Computed values

PBE gives the (110) surface plane of ZnCdO2 (P4/mmm) (d_slab = 11.5 Å) a ⟨dNN⟩ of 2.215 angstrom, a slab thickness between the outermost nuclei of 9.415 angstrom and a minimum nearest-neighbour distance of 2.103 angstrom. PBE gives the (11-20) surface of PbCdSTe (R3m) (4.3 Å film) a ⟨dNN⟩ of 2.613 angstrom, a slab thickness between the outermost nuclei of 2.856 angstrom and a minimum nearest-neighbour distance of 2.481 angstrom. PBE+D3(BJ) gives a 2D sheet of Hf2ZrSe3Te3 (Cm) (2 ML) a ⟨dNN⟩ of 2.733 angstrom, a thickness excluding van der Waals radii of 10.15 angstrom and a mean layer spacing of 6.448 angstrom. PBE predicts that the (11-20) surface plane of In3Ga2AsSb4 (R3m) (d_slab = 9.0 Å) has a ⟨dNN⟩ of 2.694 angstrom, a slab thickness between the outermost nuclei of 7.818 angstrom and a minimum nearest-neighbour distance of 2.455 angstrom. rev-vdW-DF2 predicts that a 2D sheet of ScGeBiTe4 (R3m) (1 layer thick) has a ⟨dNN⟩ of 2.963 angstrom, a thickness excluding van der Waals radii of 10.72 angstrom and a lattice parameter along the a axis of 4.247 angstrom. PBEsol predicts that the (100) surface plane of Ag2CuSn (P2_1/m) (d_slab = 4.9 Å) has a ⟨dNN⟩ of 2.684 angstrom, a slab thickness between the outermost nuclei of 2.784 angstrom and a minimum nearest-neighbour distance of 2.639 angstrom. PBE+D3(BJ) gives Sb2AsClBr2 (Pmn2_1) (remark: doubtful: the cell's symmetry or starting geometry may have kept it from a lower structure) a ⟨dNN⟩ of 2.763 angstrom. PBEsol gives the (10-10) surface plane of ZnAl2 (P-3m1) (d_slab = 9.7 Å) a ⟨dNN⟩ of 2.689 angstrom, a slab thickness between the outermost nuclei of 8.812 angstrom and a minimum nearest-neighbour distance of 2.666 angstrom. PBE gives the (010) surface plane of WMoC (Pna2_1) (d_slab = 12.2 Å) a ⟨dNN⟩ of 2.086 angstrom, a slab thickness between the outermost nuclei of 10.77 angstrom and a minimum nearest-neighbour distance of 2.025 angstrom. PBE gives the (001) surface plane of FePdSi2 (P2_1) (d_slab = 18.7 Å) (remark: doubtful) a ⟨dNN⟩ of 2.361 angstrom, a slab thickness between the outermost nuclei of 17.46 angstrom and a minimum nearest-neighbour distance of 2.291 angstrom. PBE predicts that the (100) surface plane of TaNbN2 (Imm2) (d_slab = 5.9 Å) has a ⟨dNN⟩ of 2.115 angstrom, a slab thickness between the outermost nuclei of 4.266 angstrom and a minimum nearest-neighbour distance of 2.050 angstrom. LDA gives the (110) surface plane of chalcopyrite-type ZnSnSb2 (d_slab = 8.8 Å) a ⟨dNN⟩ of 2.642 angstrom, a slab thickness between the outermost nuclei of 7.180 angstrom and a minimum nearest-neighbour distance of 2.572 angstrom. r2SCAN predicts that the (11-20) surface plane of CuPt-ordered InGaP2 (R3m) (d_slab = 10.0 Å) has a ⟨dNN⟩ of 2.391 angstrom, a slab thickness between the outermost nuclei of 8.712 angstrom and a minimum nearest-neighbour distance of 2.319 angstrom. PBEsol predicts that the (11-20) surface plane of Fe2TeSe (R-3m) (d_slab = 5.5 Å) (remark: doubtful) has a ⟨dNN⟩ of 2.338 angstrom, a slab thickness between the outermost nuclei of 3.882 angstrom and a minimum nearest-neighbour distance of 2.187 angstrom. PBE+D3(BJ) predicts that a 2D sheet of Sb8Se5STe6 (P1) (2 ML) has a ⟨dNN⟩ of 2.853 angstrom, a thickness excluding van der Waals radii of 17.10 angstrom and a mean layer spacing of 9.730 angstrom. PBE predicts that the (110) surface plane of CoPtAuCu (Pmm2) (d_slab = 8.9 Å) (remark: doubtful: the cells may differ in a second way, such as a distortion that only some of them made, so their differences needn't come from the stated change) has a ⟨dNN⟩ of 2.567 angstrom and a minimum nearest-neighbour distance of 2.415 angstrom.